DFT results

Hf2TaS4TeSe (Cm) by HSE06+D3(BJ) → electronic DOS in a window of about ±0.4 eV centered on the Fermi energy 0.360 states/eV per atom, energy of mixing ΔE_mix (reference states: TaHf2S4Se2 and TaHf2S4Te2, both in space group Cm) -0.783 meV atom⁻¹
ZnLaAs2 (P4/nmm) by PBEsol → C44 29.91 GPa, polycrystalline Poisson's ratio ν (Hill average) 0.313, aggregate compressional wave velocity VP 4.047 km s⁻¹, transverse acoustic velocity vT in polycrystalline form 2.111 km s⁻¹, Debye temperature (elastic) 254.2 K
PdK2S2 (Cmc21), (010) facet, 11.5 Å film by LDA (remark: doubtful: it includes the strain energy of another functional's geometry) → specific surface energy 0.57 J/m²
CoNi2InSb (P-6m2), neutral Ni-on-Sb antisite, 30-atom cell, from the pure elements by PET-OMat-S (machine-learned potential) → E_f 1.73 eV
RhTaBaO6 (P312) by SevenNet-0+D3(BJ) (machine-learned potential) → incompressibility 81 GPa
Mo3Ta5 (I4mm), Zr_Ta (site 1 of 4), 1 in 20 by HSE06 (remark: doubtful: it includes the strain energy of another functional's geometry) → substitution energy E_sub 0.81 eV
PtAs (P63/mmc), (10-10) surface, 13.4 Å film by r2SCAN → specific surface energy 0.62 J/m²
Sn2Pd4ScMg (R-3m), neutral V_Sn, 32-atom cell, from the pure elements by rev-vdW-DF2 (remark: doubtful: it includes the strain energy of another functional's geometry) → E_f 1.96 eV
BiCoY6Sb (P-6) by PET-OMat-S (machine-learned potential) → isotropic shear modulus μ (Hill approximation) 28.41 GPa, modulus of elasticity (Hill average) 73.01 GPa, frequency of the highest optical mode at Γ in the computed cell 168.8 1/cm, energy of mixing ΔE_mix (reference states: Y6CoBi2 and Y6CoSb2, both in space group P-62m) 0.187 meV atom⁻¹, polycrystalline Poisson's ratio ν (Hill average) 0.285, aggregate compressional wave velocity VP 3.894 km s⁻¹
GdAgCu4 (F-43m), Mn substituting for Cu, 1 in 16 by PBEsol → substitution energy E_sub 0.82 eV
CuAg6 (Immm) by r²SCAN+SOC → electronic DOS in a window of about ±0.4 eV centered on the Fermi energy 0.254 states/eV per atom
GdNi2Al5 (C2/m) by PBEsol → calculated band gap 0.00 eV
PbSr4S5 (I4/mmm) by PBEsol → lowest zone-center optical phonon frequency (negative if imaginary) 39.11 1/cm
NiTiSc (Pnma), Ta_Sc, 1 in 8 by HSE06 → substitution energy E_sub 0.89 eV
LaAt3 (Cmcm), atomically thin sheet, 1 layer by rVV10 → harmonic average of the effective mass of holes over crystal directions 0.388 mₑ
Ru3PtNi2 (Pmma), (100) surface, 3.7 Å film by HSE06 → work function Φ 5.01 eV
ZrSHBr (R3m) by r²SCAN+D3(BJ) → heat of formation -1.51 eV atom⁻¹
HfSiO4 (I41/amd), (110) surface, 9.3 Å film by r2SCAN → specific surface energy 1.53 J/m²
Zr5Ge3 (Fmmm), neutral V_Zr (site 1 of 3), 32-atom cell, Ge-rich by r²SCAN+SOC → E_f 0.87 eV
AlTaB (Cmcm), (100) facet, 4.9 Å film by PBEsol → electronic DOS in a window of about ±0.2 eV centered on the Fermi energy 0.653 states/eV per atom
CaSc4Ga5 (P4/mmm), (110) surface, 7.1 Å film by PBEsol → work function Φ 3.84 eV
RhRuSr2Si2 (P-4m2) by SevenNet-0 (machine-learned potential) → C44 16.82 GPa, polycrystalline Poisson's ratio ν (Hill average) 0.254
Sn2ZrHf2Se10 (P-1), Sb_Se (next to 1 Hf and 2 Sn), 1 in 20 by r²SCAN+D3(BJ)-ATM (remark: doubtful: it includes the strain energy of another functional's geometry) → substitution energy E_sub 1.49 eV
Al4Rh6WMo (I4/mmm) by HSE12s → calculated band gap 0.00 eV
Co4ScMgB4 (P4/mmm), neutral V_Sc, 40-atom cell by r2SCAN → mean outward NN displacement Δr around the defect -0.018 Å, greatest distance moved by any host atom 0.064 Å
Ca3Rh (Pnma) by r2SCAN → heat of formation -0.31 eV atom⁻¹
CdPb2S3 (Imm2), (100) facet, 8.4 Å film by PBEsol → CBM depth below vacuum 3.59 eV
La3As2S (Immm) by PBEsol → calculated band gap 0.00 eV
TiHfMoNbO8 (P2) by PET-OMat-S (machine-learned potential) → incompressibility 166 GPa
Sc2SbTe (R3m), neutral V_Te, 28-atom cell by PBEsol → electronic DOS in a window of about ±0.4 eV centered on the Fermi energy 0.646 states/eV per atom
Zr3CaN4 (P63/mmc), Hf_Zr (site 2 of 2), 1 in 18 by HSE06 → substitution energy E_sub -0.07 eV
CoWGe (P-62m), (10-10) facet, 10.4 Å film by r2SCAN (remark: doubtful: the cells may differ in a second way, such as a distortion that only some of them made, so their differences needn't come from the stated change) → magnetic moment per atom 0.19 μB/atom